wurtz-stannite Ag2CdGeS4 by DFT (r2SCAN) => V/N 23.0 Å3/atom
Hf2 Mn1 [I4/mcm] by r2SCAN+rVV10 => V/N 18.9 Å3/atom
O7 Pb3 Ti2 [Cmc21] by r2SCAN+rVV10 => V/N 13.6 Å3/atom
(11-2)-oriented Al13 Ir4 surface [C2/m] by DFT (r2SCAN) => electron work function 4.44 eV
(100)-oriented stibnite Sb2S3 surface [Pnma], slab: large by the study of adsorption in HSE06 (starting from r2SCAN+rVV10's structures) => HSE06 adsorption energy of CO -0.01 eV
Ag1 Nb3 O8 [Ibam] by DFT (r2SCAN) => ion-clamped dielectric constant (r²SCAN) 6.49
Ba1 Rb1 S4 Ta1 [Pnma], gap: HSE06, wavelength: 589, thickness: 500 by DFT (r2SCAN) => theoretical Kane parameter E_p for the transition across the lowest direct bandgap 0.63 eV
Mg3ZnO4 [Cm] by DFT (r2SCAN) => V/N 11.8 Å3/atom
Au1 O4 Ra2 Sc1 [P4/mmm] by hybrid DFT (HSE06) => theoretical E_g 3.18 eV
(101)-oriented K2 Pt2 Sn1 surface [C2/c] by r2SCAN+rVV10 => electron work function 3.22 eV
(011)-oriented Cu1 Li2 O2 surface [Immm] by DFT (r2SCAN) => surface energy 0.63 J m⁻²
Au1 Br1 O3 Se1 [P-1] by r2SCAN+rVV10 => net spin moment 0.00 Bohr magnetons per atom